r²SCAN on HSE06 geometries run on ferroelectric orthorhombic hafnium(IV) oxide, H–Sr defect pair (H_{i}–Sr_{Hf}), charge 0, spin 1/2, about C1 symmetry, nucleus: Hf with 7 O at 2.01 to 2.32 Å, 2.09 Å from the atom with the most spin (remark: this charge is never the stable one; the electron may be partly the host's own) finished: Voronoi spin population of the atom = -0.010 electrons
r²SCAN+rVV10 run on polar orthorhombic (Pca21) Hf0.5Zr0.5O2 with Ba on 3.12% of the cation sites and compensating vacancies on 1.56% of the O sites, (001) film at +2% biaxial strain, one quasi-random Zr16Hf15BaO63 cell finished: average polar anion displacement relative to the fluorite structure = 0.262 Å